Calculated properties

crystal  space group  functional  volume [Å^3/atom]
PtAuAgIn  P4<sub>2</sub>/mmc, #131  WC  17.1